Calculated properties

| crystal | symmetry | case | method | remark | average electron effective mass [m0] |
|---|---|---|---|---|---|
| Ba2ZrTiO6 | P4/mmm | - | PBEsol | - | 0.60 |
| AlYO3 | P3m1 | - | LDA | - | 0.39 |
| AlAgSSe | Cc, No. 9 | +0.75% biaxial strain in the (010) plane | PBEsol+D3(BJ) | - | 0.17 |
| LiAuCl<sub>2</sub> (lithium gold chloride) | R-3m, No. 166 | on the lattice of LiAgCl2 | PBE | - | 0.36 |
| Pb<sub>2</sub>CO<sub>3</sub>Br<sub>2</sub> | P4/mbm, No. 127 | - | PBEsol | - | 0.51 |
| MgCd<sub>2</sub>ZnTe<sub>4</sub> (magnesium cadmium zinc telluride) | Pm, No. 6 | at 1.5 GPa | PBEsol | - | 0.10 |
| InGaAlN3 | Cc | - | r2SCAN | - | 0.20 |
| ZrSiO<sub>4</sub> | P4/nbm, No. 125 | +4.5% shear strain between [100] and [001] | PBE | doubtful | 2.09 |
| PbSiCl<sub>6</sub> | C2, No. 5 | +1.2% uniaxial strain along [100] | PBE+D3(BJ) | - | 1.70 |
| GeSi<sub>4</sub>C<sub>5</sub> | I-4, No. 82 | -2% uniaxial strain along [110] | PBE | - | 0.31 |
| Ga<sub>2</sub>AlAs<sub>3</sub> (gallium aluminum arsenide) | R3, No. 146 | - | PBEsol | - | 0.04 |
| InAlN<sub>2</sub> (indium aluminum nitride) | P3m1, No. 156 | -0.5% biaxial strain in the (0001) plane | PBEsol | - | 0.14 |
| CaCu<sub>2</sub>O<sub>4</sub> (calcium copper oxide) | I4<sub>1</sub>/a, No. 88 | -4.5% biaxial strain in the (001) plane, other dimensions held | PBEsol | - | 2.44 |
| GeZnO<sub>2</sub> | P3m1, No. 156 | - | PBE | - | 0.34 |
| YSc2In2N5 | R-3m | - | PW91 | - | 0.57 |
| Cu2ScAlO4 | P-3m1 | - | vdW-DF-C09 | - | 0.57 |
| La<sub>2</sub>ScAlO<sub>6</sub> (lanthanum scandium aluminum oxide) | I4/m, No. 87 | +0.8% biaxial strain in the (001) plane | PBE | - | 0.70 |
| ZrGeSi2O8 | C2 | - | revPBE | - | 0.83 |
| W<sub>2</sub>MoO<sub>9</sub> (tungsten molybdenum oxide) | Cmmm, No. 65 | +1.5% uniaxial strain along [010] | PBE | doubtful: the gap is so narrow that the bands may be inverted | 0.23 |
| GaB7N8 | Imm2 | at 1 GPa | LDA | - | 0.52 |
| Sc<sub>2</sub>GeSiO<sub>7</sub> | Cm, No. 8 | +2.4% biaxial strain in the (010) plane | PBEsol | - | 2.53 |
| Ca<sub>3</sub>P<sub>2</sub> (calcium phosphide) | P-3m1, No. 164 | -1% uniaxial strain along [11-20] | PBEsol | - | 0.65 |
| ZrSnO<sub>4</sub> (zirconium tin oxide) | C2, No. 5 | - | LDA | - | 0.75 |
| rhombohedral InGaAl2S6 | R3 | - | PBE+D3(BJ) | - | 0.13 |